First-principles data

anatase-type ZrO2 in I41/amd / DFT (PBE) / modulus of rigidity (G) 39 GPa / modulus of elasticity 110 GPa [experiment: ZrO2 (phase not stated): shear modulus = 95 GPa (ceramic, 298 K, dense, CaO-stabilised), Young's modulus = 200 GPa]
Tl2BaGeTe4 in I-42m, No. 121 / r2SCAN+rVV10 / modulus of rigidity (G) 5 GPa / modulus of elasticity 14.1 GPa
Li2PdO2 in I4/mmm / DFT (r2SCAN) / modulus of rigidity (G) 57 GPa / modulus of elasticity 141 GPa
Y2Cu2In in P4/mbm, No. 127 / DFT (r2SCAN) / modulus of rigidity (G) 33 GPa / modulus of elasticity 87 GPa
EuNi2P2 in I4/mmm / DFT (PBE) / modulus of rigidity (G) 74 GPa / modulus of elasticity 182 GPa
TbAuZn in Pnma / DFT (PBE) / modulus of rigidity (G) 20.1 GPa / modulus of elasticity 56 GPa
KAl2PS6 in I422, No. 97 / DFT (r2SCAN) / modulus of rigidity (G) 10 GPa / modulus of elasticity 23 GPa
Sc3B2N4 in P-1 / DFT (r2SCAN) / modulus of rigidity (G) 125 GPa / modulus of elasticity 304 GPa